Task: estimate the HSE result for the point defect Co_Ga in α-gallium nitride (defect charge of +2) (remark: from a small supercell, whose images affect the defect strongly).
Answer: shortest Co–N distance around Co (×4) 1.80 Å and stretching force constant between cobalt and each of its 4 nearest nitrogen atoms 10.5 eV/Å²

Task: estimate the LAK + Landauer transport result for the Ag impurity in a Σ5(001) twist boundary of FCC Ir (substituted for Ir, areal solute concentration 2.71 atoms/nm²) (remark: the same calculation in r2SCAN missed its lab check on pure metals' clean boundaries; may not be converged).
Answer: additional specific resistance due to the solute 0.183 fΩ m², RA product 0.806 fΩ m², mean electron reflectivity 61.6 % and Landauer conductance per unit cross-sectional area 0.7642 ×10¹⁵ S/m²

Task: estimate the r2SCAN+rVV10 result for a single Zn-for-B substitution adjacent to adsorbed atomic hydrogen in a monolayer of hexagonal BN in vacuum (remark: such values missed their lab check).
Answer: (+/0) CTL above the VBM -0.50 eV, vacuum-referenced (+1/0) charge transition level -6.54 eV, (0/-) CTL above the VBM 3.61 eV, vacuum-referenced (0/-1) charge transition level -2.43 eV, (-/2-) CTL above the VBM 5.49 eV and vacuum-referenced (-1/-2) charge transition level -0.55 eV

Task: estimate the r²SCAN result for iodine trapped by the nitrogen vacancy in tantalum nitride (P-62m, No. 189) (I adjacent to 5 Ta and 6 N).
Answer: shortest iodine-tantalum distance 2.39 Å, shortest iodine-nitrogen distance 2.81 Å and d(I–V_N) with the vacancy at the nearest ideal N site 0.32 Å

Q: What does LAK on r2SCAN geometries give for a Ga atom (bonded to 4 O; 2.70 Å from the defect) at an O vacancy (charge +2; the missing O was bonded to 2 In and 2 Zn; nearest metals Zn at 2.1 Å, In at 2.2 Å, In at 2.3 Å, Zn at 2.5 Å and Ga at 2.7 Å) in a-InGaZnO4 obtained at a quenching rate of 3 K ps⁻¹ (remark: such values missed their lab check; a learned potential made the glass; includes a lasting rearrangement of the glass)?
A: The ⁷¹Ga quadrupolar coupling constant C_Q is 14.6 MHz.

Task: estimate the r2SCAN+rVV10 result for a Si atom (bonded to 3 Cl and Si) of intact adsorbed Si2Cl6 on clean (001) face of HfO2 in the monoclinic phase (surface coverage 0.95 nm⁻²) (remark: the surface is metastable, as it has a lower form; at best metastable, as a reacted form is lower).
Answer: shortest Si-Cl bond distance 2.03 Å, longest Si-Cl bond distance 2.19 Å, d(Si–Si) 2.41 Å and height above the topmost non-hydrogen atom of the adsorbate-free surface 2.3 Å

Task: estimate the PBEsol on HSE06 geometries result for Mg on Si's site next to vanadium (V, which isn't a vacancy) on Si's site in 4H-SiC (P63mc) (4H polytype, charge +1, spin 1, on the hexagonal site of Si and the quasi-cubic site of Si, about Cs symmetry, nucleus: V with 4 C at 1.82 to 1.97 Å, part of the defect, 3.82 Å from the atom with the most spin) (remark: transition-metal guests' couplings missed their lab check).
Answer: Fermi contact contribution to the ⁵¹V hyperfine coupling 1.74 MHz and A_dip(⁵¹V) (A_∥ = A_iso + 2A_dip) 0.23 MHz

Task: estimate the LAK on r2SCAN geometries result for a Zn atom (bonded to 4 O; 2.19 Å from the defect) at an O vacancy holding one H (charge +1; as H on metal; the missing O was bonded to 4 Zn; nearest metals Zn at 1.9 Å, Zn at 1.9 Å, Zn at 1.9 Å, Zn at 2.2 Å and Ga at 3.4 Å) in amorphous In-Ga-Zn-O (In:Ga:Zn = 5:1:6) (remark: such values missed their lab check; a learned potential made the glass).
Answer: nuclear quadrupole coupling constant C_Q of ⁶⁷Zn 35.0 MHz

Task: estimate the rev-vdW-DF2//r2SCAN+rVV10 result for the reaction Al-O-H* + Hf(NMe2)4 → Al-O-Hf(NMe2)3* + HNMe2 (next cycle's ligand exchange; following O-H* + AlMe3 → O-AlMe2* + CH4 and then O-AlMe2* + H2O → O-AlMe(OH)* + CH4 and then O-AlMe(OH)* + H2O → O-Al(OH)2* + CH4; the grafted Al is bonded to one O and one OH of the surface) on hydroxylated α-cristobalite SiO2(101) with 4.9 single silanols per nm² (lateral cell area of 1.63 nm²) (remark: r2SCAN+rVV10 missed its lab check on barriers; a barrierless path may exist; a higher saddle may lie on the way; a lower path may exist; other bonds change too; the path ends above the lowest product, and the step's own rise may be far lower; the starting surface has a lower form).
Answer: ΔE‡_overall, largest rise from any state to a subsequent one, desorption step included 1.49 eV

Q: What does r2SCAN+rVV10//rev-vdW-DF2 give for the elementary step Rh(CH2CHCH2)2* + O* → Rh(CH2CHCH2)(CH2CHCH)* + OH* on Rh(100) (remark: the same calculation in rev-vdW-DF2 missed its lab check)?
A: The ΔE‡ from the separately adsorbed reactants is 1.04 eV.

Q: What does LAK on r2SCAN geometries give for an O atom (bonded to 3 In and 1 Zn; 3.44 Å from the defect) at an O vacancy (charge 0; the missing O was bonded to 4 In; nearest metals In at 1.6 Å, In at 1.9 Å, In at 2.0 Å, In at 2.7 Å and In at 3.6 Å) in amorphous In-Ga-Zn-O (In:Ga:Zn = 4:1:1) (remark: such values missed their lab check; a learned potential made the glass)?
A: The ¹⁷O quadrupolar coupling constant C_Q is -1.86 MHz.

Task: estimate the B3LYP-D4/C-PCM with 12 explicit outer waters result for [Pb(C2H4NO2)2] in water (seesaw, singlet, ligand bound by 2 amine N and 2 carboxyl O; ligand, in any protonation state: glycinate).
Answer: Pb–O(ligand carboxyl) bond distance (mean) 2.436 Å, mean length of the Pb–N bonds to the ligand's amine donors 2.556 Å, H-bond count with outer waters (solute as donor) 2 and total number of HBs accepted from the outer solvating waters 5

Q: What does transition-state theory on r2SCAN+rVV10 give for the etch step *Zn + *SH + HCl(g) → *Zn-Cl + H2S(g) (HCl turning SH into H2S; once the site has reacted with 1 HCl) on bare ZnS(110) of the F4̄3m zinc-blende polymorph (A = 1.22 nm² per surface cell) (remark: not checked against measurements; a barrierless path may exist; the products lie above the transition state)?
A: The common logarithm of the reaction frequency per free site in s⁻¹ at 250 °C, gas supplied at 1 Torr is 0.4, the common logarithm of the reaction frequency per free site in s⁻¹ at 600 °C, gas supplied at 1 Torr is 1.1, the log10 of the kinetic constant in s⁻¹ for the adsorbed molecule passing over the barrier at 25 °C is -1.8, the log10 of the kinetic constant in s⁻¹ for the adsorbed molecule passing over the barrier at 250 °C is 4.1 and the log10 of the kinetic constant in s⁻¹ for the adsorbed molecule passing over the barrier at 600 °C is 7.3.

Q: What does harmonic transition-state theory on optB88-vdW//rev-vdW-DF2 give for the reaction SiHCl3* → SiCl3* + H* on Si-terminated MnP-type RhSi(011) (axes b < a < c) precovered with 3.8 CH2CHCH2 per nm² (1.58 nm² cell) (remark: the same calculation in rev-vdW-DF2 missed its lab check on clean surfaces' barriers; the layer has a lower arrangement that the search missed; the layer rearranges into a higher form than its reference, and a lower one may exist; any barrier to entering the layer is left out; may be too fast, as any rise to the separated fragments isn't counted; further bonds break past the saddle)?
A: The log10 of the reactive sticking coefficient at 300 °C, neglecting site blocking by the layer is -1.6.

Task: estimate the r2SCAN-D4/SMD//B3LYP-D4 result for the cleavage of the Si–O bond by aqueous F⁻ in the SiF3-OSiH3 cluster model of SiO2 (4 added explicit waters, c(etchant) = 1 mol/L, along the associative path) (remark: this method missed its lab check).
Answer: Gibbs energy of activation at 25 °C taken as the largest increase from the reactants or any preceding minimum 25.4 kJ/mol and lg(k/s⁻¹) per bond from Eyring theory at 25 °C and c(etchant) = 1 mol/L 8.3

Task: estimate the rev-vdW-DF2 result for C2H4 adsorbed on bare Al(111) (coverage 0.91 per nm², intact) (remark: the same calculation in r2SCAN+rVV10 missed its lab check).
Answer: energy of adsorption, negative when adsorption is favorable -0.50 eV